NbMoAs4 in Cm by SCAN (remark: doubtful: it includes the strain energy of another functional's geometry) → formation energy -0.4 eV per atom
MgFe10ZnO16 in Cm by PBE+U → formation energy -1.8 eV per atom
RuNiCuAl3 in Cmcm by r²SCAN → formation energy -0.4 eV per atom
InB2PAs2 in P3m1 by GGA-PBEsol → formation energy 0.1 eV per atom
Pt3CoSi4 in Pm by GGA-PBE (remark: doubtful: it includes the strain energy of another functional's geometry) → formation energy -0.6 eV per atom
Li2SrTa2S7 in I4/mmm by DFT-LDA (remark: doubtful: it includes the strain energy of another functional's geometry) → formation energy -1.2 eV per atom
RbPbI3 in Pnma by GGA-PBEsol → formation energy -1.2 eV per atom
HfZr2TaSi4 in Pmm2 by GGA-PBEsol → formation energy -0.5 eV per atom
Ge2BiSbTe5 in R3m by MACE-MPA-0 (machine-learned potential) (remark: doubtful: it includes the strain energy of another functional's geometry) → formation energy -0.2 eV per atom
CdHgZn2S4 in P3m1 by optB88-vdW → formation energy -0.8 eV per atom
Rb3V2F9 in P63/mmc by PBE+U → formation energy -3.2 eV per atom
ordered Hg0.25Zn0.75S in P3m1 by GGA-PBEsol → formation energy -0.6 eV per atom
Ba2AlNbO6 in P4/mmm by GGA-PBE → formation energy -2.9 eV per atom
In4Te2SeS in P3m1 by PBEsol+D3 (remark: doubtful: it includes the strain energy of another functional's geometry) → formation energy -0.4 eV per atom
SnGeBi2Te5 in P1, ordered P1 structure with 56% unlike-atom pairs by PW91 → formation energy -0.2 eV per atom
ordered Ta0.5Nb0.5 in P4/nmm, ordered P4/nmm structure with 75% unlike-atom pairs by GGA-PBE → formation energy 0.0 eV per atom
GeSiO4 in P-421m by WC (remark: doubtful: it includes the strain energy of another functional's geometry) → formation energy -2.2 eV per atom
Pb3ZrHf2O9 in Cmmm by r²SCAN (remark: doubtful) → formation energy -2.7 eV per atom
Sr3Rh2S7 in I4/mmm by optB88-vdW (remark: doubtful: it includes the strain energy of another functional's geometry) → formation energy -1.3 eV per atom
SrRuO3 in Cmcm by rSCAN (remark: doubtful: it includes the strain energy of another functional's geometry) → formation energy -2.0 eV per atom
MgSnO2 in I4mm by PBE+D3(BJ) → formation energy -1.9 eV per atom
GeTiO4 in Cmmm by SevenNet-0 (machine-learned potential) → formation energy -2.4 eV per atom
SnSi3C2Ge2 in P3m1 by PET-OMat-S (machine-learned potential) (remark: doubtful: it includes the strain energy of another functional's geometry) → formation energy 0.2 eV per atom
TiC2O6 in C2 by GGA-PBE (remark: doubtful: it includes the strain energy of another functional's geometry) → formation energy -1.6 eV per atom
MoV3S8 in C2/m by TPSS (remark: doubtful: it includes the strain energy of another functional's geometry) → formation energy -0.7 eV per atom
In2AsSb in P3m1 by r²SCAN → formation energy -0.3 eV per atom
SnSSe, sheet by GGA-PBE → formation energy -0.4 eV per atom
Gd4CuCoO8 in Cmmm by PBE+U → formation energy -2.9 eV per atom
Ta2HfW2C5 in C2/m by GGA-PBEsol → formation energy -0.4 eV per atom
ZrSnSe4 in I-4 by GGA-PBE (remark: doubtful: it includes the strain energy of another functional's geometry) → formation energy -0.6 eV per atom
InGa2As3 in P3m1 by GGA-PBEsol → formation energy -0.2 eV per atom
α-cristobalite GeO2 in P41212 by SevenNet-l3i5+D3(BJ) (machine-learned potential) → formation energy -1.6 eV per atom [observed: GeO2 (phase not stated): formation enthalpy -580 kJ/mol (298 K)]